Simulation summary

| crystal | space group | system | functional | remark | result | lab value |
|---|---|---|---|---|---|---|
| Cu2ZnSnO4 | P-3m1 | - | PBE+U | - | DOS within ~0.2 eV of EF 0.588 states/eV per atom | - |
| monoclinic NiPdPt2Si4 | Pm, monoclinic | under 15 GPa pressure | LDA | - | DOS within ~0.2 eV of EF 0.268 states/eV per atom | - |
| PtSSe | P-6m2 | on the lattice of MoSSe | LDA | - | DOS within ~0.2 eV of EF 0.731 states/eV per atom | - |
| orthorhombic SnMnCu2 | Cmcm, orthorhombic | -2.25% (100) biaxial strain | LDA | - | DOS within ~0.2 eV of EF 0.479 states/eV per atom; spin polarisation of the electronic states near the Fermi level -28.15 %; largest on-site spin moment 3.786 Bohr magnetons | unstrained SnMnCu2 (Heusler, Fm-3m): ordered moment 4.1 μB (for Mn) |
| monoclinic W3Nb2C2N3 | Pm, monoclinic | (010) biaxial strain, ε∥ = +3%, ε⊥ = 0 | LDA | - | DOS within ~0.2 eV of EF 0.174 states/eV per atom; average in-plane stress (tensile positive) 24.19 GPa | - |
| trigonal VZrN2 | P3m1, trigonal | in the NbVN2 lattice | r2SCAN | - | DOS within ~0.2 eV of EF 0.699 states/eV per atom; ⟨vF⟩ 2.778 10⁵ m/s | - |
| rock-salt yttrium arsenide | Fm-3m, cubic | - | r2SCAN | - | DOS within ~0.2 eV of EF 0.078 states/eV per atom | - |
| hexagonal MgSnSe2 | P-6m2, hexagonal | - | rev-vdW-DF2 | doubtful | DOS within ~0.2 eV of EF 0.104 states/eV per atom | - |
| orthorhombic AlPtMo3Nb3 | Pmm2, orthorhombic | (100) biaxial strain, ε∥ = -2.25%, ε⊥ = 0 | PBEsol | - | DOS within ~0.2 eV of EF 1.062 states/eV per atom; energy relative to the unstrained structure 30.73 meV atom⁻¹; average in-plane stress (tensile positive) -13.85 GPa | - |
| rock-salt InN | Fm-3m | -0.75% biaxial strain in the (001) plane | PBE | - | DOS within ~0.2 eV of EF 0.021 states/eV per atom; energy relative to the unstrained structure 1.184 meV atom⁻¹; average in-plane stress (tensile positive) -2.022 GPa | - |
| hexagonal NbPI | P-6m2, hexagonal | - | rSCAN | - | DOS within ~0.2 eV of EF 0.885 states/eV per atom | - |
| orthorhombic Ni3Co3Fe2 | Pmmm, orthorhombic | uniaxial ε_[100] = +2.4%, ε⊥ = 0 | PBE | - | DOS within ~0.2 eV of EF 0.864 states/eV per atom; spin polarisation of the electronic states near the Fermi level -64.76 %; largest on-site spin moment 2.735 Bohr magnetons; energy relative to the unstrained structure 4.871 meV atom⁻¹; longitudinal stress in uniaxial tension (+) or compression (−) 5.991 GPa | - |
| B2 WMo | Pm-3m | +0.75% biaxial strain in the (001) plane | PBE | - | DOS within ~0.2 eV of EF 0.526 states/eV per atom; energy relative to the unstrained structure 2.500 meV atom⁻¹; average in-plane stress (tensile positive) 3.987 GPa | - |
| orthorhombic W6Ti | Fmmm, orthorhombic | +2.4% (001) biaxial strain | PBEsol | - | DOS within ~0.2 eV of EF 0.615 states/eV per atom; energy relative to the unstrained structure 25.86 meV atom⁻¹; average in-plane stress (tensile positive) 10.56 GPa | - |
| ZrMoSeSTe2 | P3m1 | on the lattice of WMoSeSTe2 | LDA | - | DOS within ~0.2 eV of EF 0.609 states/eV per atom | - |
| monoclinic In3Mg3Si2 | Pm, monoclinic | (001) biaxial strain, ε∥ = -3.6%, ε⊥ = 0 | PBE | - | DOS within ~0.2 eV of EF 0.340 states/eV per atom; energy relative to the unstrained structure 20.95 meV atom⁻¹; average in-plane stress (tensile positive) -4.436 GPa | - |
| cubic HgRu3C | Pm-3m, cubic | -2% uniaxial strain parallel to [110] | r2SCAN | - | DOS within ~0.2 eV of EF 0.620 states/eV per atom | - |
| alpha-ditungsten carbide | P-3m1, trigonal | - | PW91 | - | DOS within ~0.2 eV of EF 0.474 states/eV per atom; ⟨vF⟩ 6.789 10⁵ m/s | - |
| alpha-Sr2VO4 | I4/mmm | - | r2SCAN | - | DOS within ~0.2 eV of EF 0.291 states/eV per atom; spin polarisation of the electronic states near the Fermi level 97.96 %; largest on-site spin moment 0.997 Bohr magnetons | - |
| HfTiN2 | P-6m2 | -1% biaxial strain in the (11-20) plane | PBEsol | - | DOS within ~0.2 eV of EF 0.253 states/eV per atom; energy relative to the unstrained structure 4.347 meV atom⁻¹; average in-plane stress (tensile positive) -6.617 GPa | - |
| orthorhombic Ni3CoHf2Si4 | C222, orthorhombic | - | PBE | - | DOS within ~0.2 eV of EF 0.522 states/eV per atom; spin polarisation of the electronic states near the Fermi level 1.42 %; largest on-site spin moment 0.583 Bohr magnetons | - |
| tetragonal Ta3Si5 | P4/mmm, tetragonal | in the Ta3Ge5 lattice | PBEsol | - | DOS within ~0.2 eV of EF 0.786 states/eV per atom | - |
| TaHfN | P31m | - | PBEsol | - | DOS within ~0.2 eV of EF 0.394 states/eV per atom | - |
| Au2Cu | P63/mmc | - | LDA | - | DOS within ~0.2 eV of EF 0.292 states/eV per atom | - |
| trigonal ordered W0.5Mo0.5N | P-3m1, trigonal | - | PBEsol | - | DOS within ~0.2 eV of EF 0.431 states/eV per atom; ⟨vF⟩ 7.461 10⁵ m/s | - |
| trigonal cadmium silicon arsenide | P3m1, trigonal | - | LDA | - | DOS within ~0.2 eV of EF 0.378 states/eV per atom; ⟨vF⟩ 4.004 10⁵ m/s | - |
| Nb2W2CN3 | Cmmm | - | PBEsol | - | DOS within ~0.2 eV of EF 0.510 states/eV per atom | - |
| CoPd3GeSi3 | Pm | - | r2SCAN | - | DOS within ~0.2 eV of EF 0.270 states/eV per atom | - |
| NbP | P63/mmc | - | WC | - | DOS within ~0.2 eV of EF 0.424 states/eV per atom | - |
| monoclinic Sb2FeNiS2 | Pm, monoclinic | in the Nb2FeNiS2 lattice | PBEsol | doubtful | DOS within ~0.2 eV of EF 0.297 states/eV per atom | - |
| Hf3S2Se2Te2 | C2/m | - | LDA | doubtful | DOS within ~0.2 eV of EF 0.162 states/eV per atom | - |
| monoclinic Pt3CoSi4 | Pm, monoclinic | - | LDA | - | DOS within ~0.2 eV of EF 0.267 states/eV per atom | - |